DFT results

Task: estimate the DFT-PBEsol result for Hf3Ti2Sb3 [P6_3/mcm].
Answer: electronic DOS in a window of about ±0.4 eV centered on the Fermi energy 0.845 states/eV per atom

Task: estimate the r2SCAN+rVV10 result for calcium indate [Cmcm] (remark: doubtful: it includes the strain energy of another functional's geometry).
Answer: enthalpy of formation -2.32 eV/atom

Q: What does DFT (LDA) give for an iodine substitutional on tellurium (site 1 of 3) in TiSn3S4Te4 [Cm] (1 in 8) (remark: doubtful: it includes the strain energy of another functional's geometry)?
A: The substitutional energy is -1.10 eV.

Task: estimate the OFR2 result for Zr6CO2 [P-31m] (remark: doubtful: it includes the strain energy of another functional's geometry).
Answer: enthalpy of formation -1.49 eV/atom

Q: What does HISS+SOC give for a sheet of AuBi2F12 [P-1] (1 layer)?
A: The electronic DOS in a window of about ±0.2 eV centered on the Fermi energy is 0.201 states/eV per atom.

Q: What does SevenNet-0 (machine-learned potential) give for the (10-10) surface of Hf6GaP2 [P-62m] (18.5 Å film)?
A: The E_surf is 1.57 J/m2.

Q: What does PET-OMat-S (machine-learned potential) give for Zr2RuGa3 [P6_3/mmc]?
A: The softest optical mode frequency at q = 0 (negative if unstable) is 90.09 cm-1.

Task: estimate the PET-OMat-S (machine-learned potential) result for IrFe8 [I4/mmm].
Answer: bulk modulus 50 GPa

Q: What does BEEF-vdW give for a (111)-oriented surface of CuSn2 [Fm-3m] (11.1 Å film) (remark: doubtful: it includes the strain energy of another functional's geometry)?
A: The E_surf is 0.41 J/m2.

Q: What does HISS give for Sc3PtAu2In3 [P31m]?
A: The electronic DOS in a window of about ±0.4 eV centered on the Fermi energy is 0.276 states/eV per atom.

Q: What does HISS give for a (001)-oriented surface of calcium hexafluorotitanate [Fm-3m] (8.2 Å film)?
A: The electron affinity is 3.94 eV.

Q: What does DFT-PBEsol give for a (0001)-oriented surface of Rh3Ga2Al2 [R-3m] (20.2 Å film)?
A: The WF is 4.75 eV.